First-principles data

When an unsupported (110) film with a thickness of 0.83 nm, made of platinum dialuminide (PtAl₂) in Fm3̄m, cubic (4-atomic-layer-thick film) is calculated with RPBE on rescaled r2SCAN geometries (remark: not checked against measurements), the excess energy over the bulk crystal (0 K) is 0.315 eV/atom and the excess energy per nominal surface area (0 K) is 1.20 J/m². We ran RPBE on rescaled r2SCAN geometries on a free-standing 0.85 nm thick (11-20) film of Al3Ir in P63/mmc (4 atomic layers) (remark: not checked against measurements) and found that its excess energy over the bulk crystal (0 K) is 0.261 eV/atom and its excess energy per nominal surface area (0 K) is 1.14 J/m². We ran PBEsol on rescaled r2SCAN geometries on an unsupported (112̄0) film with a thickness of 0.2 nm, made of Al₃Ni₂ in P3̄m1, trigonal (thickness of 1 atomic plane) (remark: not checked against measurements) and found that its excess energy over the bulk crystal (0 K) is 1.517 eV/atom and its excess energy per nominal surface area (0 K) is 1.80 J/m².